crystal & space group & system & functional & remark & result \\
\hline
NbS2H & R3m & - & rVV10 & - & elastic stiffness coefficient c13 12.54 GPa; elastic stiffness coefficient c33 50.83 GPa; elastic stiffness coefficient c44 12.39 GPa; Poisson's ratio νH in the Hill approximation 0.257 \\
MnNi6Cu & P4/mmm & - & DFT (PBEsol) & - & elastic stiffness coefficient c13 159.7 GPa; elastic stiffness coefficient c33 277.9 GPa; elastic stiffness coefficient c44 141.1 GPa; largest single-site spin moment (m_max) 2.941 μ_B; Poisson's ratio νH in the Hill approximation 0.289; vL (polycrystal) 6.026 km/s \\
La2FeIr4Si3 & P-4m2 & - & r2SCAN meta-GGA & not the ground state & elastic stiffness coefficient c13 129.4 GPa; elastic stiffness coefficient c33 246.9 GPa; elastic stiffness coefficient c44 75.21 GPa; largest single-site spin moment (m_max) 2.960 μ_B; Poisson's ratio νH in the Hill approximation 0.321; vL (polycrystal) 4.873 km/s \\
AuPbSeF & P4/nmm & on the lattice of AgPbSeF & DFT (PBEsol) & - & elastic stiffness coefficient c13 60.13 GPa; elastic stiffness coefficient c33 72.63 GPa; elastic stiffness coefficient c44 25.99 GPa; Poisson's ratio νH in the Hill approximation 0.355; vL (polycrystal) 3.073 km/s; aggregate shear-wave velocity VS 1.456 km/s \\